Calculated properties

Calculations on TaWMoS6 [P3m1] (-0.75% biaxial strain in the (0001) plane) with r²SCAN+D3(BJ) yield a strain component in the direction normal to (0001) of 0.319 %.
With r2SCAN, we obtain for orthorhombic NbTa2ZrN4 [Cmmm] (at 1.5 GPa) a largest N–ligand distance in the first coordination shell of 2.231 Å and a (V − V0)/V0 of -0.469 %.